Bi12RuO20 (R3) | DFT (r2SCAN) | cell volume per atom 16 Å³/atom